Simulation summary

[DFT-HSE06] In2ScAlO6 [C2/m]: D_calc = 6.008 g/cm3, average nearest-neighbor distance = 1.958 Å, lattice constant a = 9.264 Å, b = 5.454 Å, unit cell dimension c = 5.163 Å, angle between the a and c axes of the conventional cell = 122.6 deg
[DFT-HSE06] ZnMgSe2 [Cm], Cm order: D_calc = 4.163 g/cm3, average nearest-neighbor distance = 2.497 Å, lattice constant a = 13.43 Å, b = 8.238 Å, unit cell dimension c = 9.800 Å, angle between the a and c axes of the conventional cell = 133.2 deg
[r2SCAN+D3(BJ)] CuAl2GeO6 [P-3m1]: D_calc = 4.603 g/cm3, average nearest-neighbor distance = 1.836 Å, lattice constant a = 2.971 Å, unit cell dimension c = 13.51 Å, ⟨d⟩ from the Cu site to its 6 NNs = 2.049 Å
[DFT-HSE06] ScPb2TaO6 [I4/m], at 6 GPa: D_calc = 9.474 g/cm3, average nearest-neighbor distance = 2.111 Å, minimum distance from Pb to any other atom = 2.604 Å
[DFT-PBEsol] BaKNiF6 [P312]: D_calc = 3.795 g/cm3, average nearest-neighbor distance = 2.034 Å, lattice constant a = 5.853 Å, unit cell dimension c = 5.149 Å, ⟨d⟩ from the K site to its 4 NNs = 2.514 Å
[r2SCAN+rVV10] Y2Sb2Te3 [R-3m]: D_calc = 5.753 g/cm3, average nearest-neighbor distance = 3.014 Å, lattice constant a = 4.034 Å, unit cell dimension c = 49.40 Å, ⟨d⟩ from the Y site to its 3 NNs = 2.967 Å
[DFT-r2SCAN] Rh2CoAl3 [P4/mmm]: D_calc = 7.584 g/cm3, average nearest-neighbor distance = 2.522 Å, lattice constant a = 2.943 Å, unit cell dimension c = 8.738 Å, ⟨d⟩ from the Rh site to its 14 NNs = 2.729 Å
[r2SCAN+rVV10] CrBi3Se6S2 [C2/m]: D_calc = 6.733 g/cm3, average nearest-neighbor distance = 2.634 Å, lattice constant a = 11.22 Å, b = 8.011 Å, unit cell dimension c = 8.145 Å, angle between the a and c axes of the conventional cell = 124.9 deg
[DFT-r2SCAN] Sn2PbTe3 [C2/c]: D_calc = 6.903 g/cm3, average nearest-neighbor distance = 3.188 Å, lattice constant a = 7.876 Å, b = 13.63 Å, unit cell dimension c = 7.866 Å, angle between the a and c axes of the conventional cell = 109.4 deg
[DFT-r2SCAN] Ag2Cr2SnS6 [C2/c]: D_calc = 4.287 g/cm3, average nearest-neighbor distance = 2.383 Å, lattice constant a = 6.213 Å, b = 10.77 Å, unit cell dimension c = 14.72 Å, angle between the a and c axes of the conventional cell = 97.30 deg
[DFT-HSE06] In2TiBr2I4 [C2/m]: D_calc = 4.655 g/cm3, average nearest-neighbor distance = 2.812 Å, lattice constant a = 13.20 Å, b = 7.979 Å, unit cell dimension c = 8.032 Å, angle between the a and c axes of the conventional cell = 127.1 deg
[DFT-r2SCAN] Pt3Ni4Sn [C2/m]: D_calc = 14.54 g/cm3, average nearest-neighbor distance = 2.602 Å, lattice constant a = 8.127 Å, b = 3.878 Å, unit cell dimension c = 7.736 Å, angle between the a and c axes of the conventional cell = 118.5 deg